Ag<sub>5</sub>BiO<sub>5</sub> [C2/m], (001) in-plane biaxial strain of +0.8% by DFT-r2SCAN → longest O bond length in the first coordination shell 2.437 Å, lattice strain Δd/d<sub>0</sub> of the (001) planes -0.922 %
LuSeO<sub>3</sub>F [P-1], (001) in-plane biaxial strain of -1.5% by DFT-r2SCAN → longest O bond length in the first coordination shell 1.733 Å, lattice strain Δd/d<sub>0</sub> of the (001) planes -0.364 %
BaCr<sub>2</sub>O<sub>5</sub> [Pmmn], ε_[001] = +3%, uniaxial by DFT-HSE06 → longest O bond length in the first coordination shell 1.996 Å, average strain perpendicular to the loading direction -0.681 %
Ca<sub>2</sub>SnO<sub>4</sub> [Pbam] by DFT-HSE06 → longest O bond length in the first coordination shell 2.523 Å
Bi<sub>2</sub>TeO<sub>6</sub> [Cmce], (100) in-plane biaxial strain of -3% by DFT-r2SCAN → longest O bond length in the first coordination shell 2.308 Å, lattice strain Δd/d<sub>0</sub> of the (100) planes 2.092 %
C20H18F2N2O4 [P-1], at 0.5 GPa by rVV10 → longest O bond length in the first coordination shell 1.268 Å, ΔV/V -2.711 %
paramontroseite VO<sub>2</sub>, (010) in-plane biaxial strain of -1.6% by DFT-r2SCAN → longest O bond length in the first coordination shell 2.075 Å, lattice strain Δd/d<sub>0</sub> of the (010) planes 0.323 %
CuMoO<sub>4</sub> [Cmcm], ε_[100] = +0.8%, uniaxial by DFT-HSE06 → longest O bond length in the first coordination shell 2.000 Å, average strain perpendicular to the loading direction -0.301 %
SrMgO4 [C2], +1% biaxial strain in the (100) plane by DFT-HSE06 → longest O bond length in the first coordination shell 1.477 Å, lattice strain Δd/d<sub>0</sub> of the (100) planes -0.712 %
CuNbO3 [C2/m], +3% uniaxial strain along [100] by DFT-HSE06 → longest O bond length in the first coordination shell 2.059 Å, average strain perpendicular to the loading direction -0.669 %
Mg3SnSi2O8 [C2/m], -1% biaxial strain in the (100) plane by DFT-HSE06 → longest O bond length in the first coordination shell 1.659 Å, lattice strain Δd/d<sub>0</sub> of the (100) planes 1.460 %
Ca<sub>2</sub>RuO<sub>4</sub> [Cmce], at 8 GPa by DFT-r2SCAN → longest O bond length in the first coordination shell 2.232 Å, ΔV/V -4.558 %
Mg<sub>2</sub>VO<sub>3</sub> [Immm], ε_[010] = -2%, uniaxial by DFT-HSE06 → longest O bond length in the first coordination shell 2.164 Å, average strain perpendicular to the loading direction 0.406 %
α-Ga<sub>4</sub>GeO<sub>8</sub>, ε_[010] = +3%, uniaxial by DFT-r2SCAN → longest O bond length in the first coordination shell 2.077 Å, average strain perpendicular to the loading direction -1.042 %
Rb4O8ICl3 [Imm2], -1% uniaxial strain along [010] by DFT-r2SCAN → longest O bond length in the first coordination shell 1.869 Å, average strain perpendicular to the loading direction 0.220 %
Ba4Mg4AsP3O2 [Amm2] by DFT-HSE06 → longest O bond length in the first coordination shell 2.175 Å
Sn<sub>3</sub>GeO<sub>8</sub> [Immm], (001) in-plane biaxial strain of -0.8% by DFT-HSE06 → longest O bond length in the first coordination shell 2.077 Å, lattice strain Δd/d<sub>0</sub> of the (001) planes 0.261 %
La<sub>4</sub>CuO<sub>7</sub> [C2/m], ε_[100] = +0.8%, uniaxial by DFT-r2SCAN → longest O bond length in the first coordination shell 2.538 Å, average strain perpendicular to the loading direction -0.313 %
Li<sub>2</sub>CoCrO<sub>4</sub> [C2/m], ε_[001] = +1%, uniaxial by DFT-PBEsol → longest O bond length in the first coordination shell 2.176 Å, average strain perpendicular to the loading direction -0.250 %
MgV<sub>2</sub>O<sub>2</sub>F<sub>8</sub> [C2/m], (001) in-plane biaxial strain of +1% by HSE06+D3 → longest O bond length in the first coordination shell 1.544 Å, lattice strain Δd/d<sub>0</sub> of the (001) planes -0.710 %
C<sub>14</sub>H<sub>8</sub>O<sub>2</sub> [P2<sub>1</sub>/c], at 1 GPa by HSE06+D3 → longest O bond length in the first coordination shell 1.224 Å, ΔV/V -6.615 %
NOCl [Pnma] by HSE06+D3 → longest O bond length in the first coordination shell 1.113 Å
MgZn<sub>5</sub>O<sub>6</sub> [C222], (010) in-plane biaxial strain of -0.8% by DFT-r2SCAN → longest O bond length in the first coordination shell 1.977 Å, lattice strain Δd/d<sub>0</sub> of the (010) planes 1.211 %
beta-PbO, (100) in-plane biaxial strain of +3.6% by r2SCAN+rVV10 → longest O bond length in the first coordination shell 2.539 Å, lattice strain Δd/d<sub>0</sub> of the (100) planes -1.949 %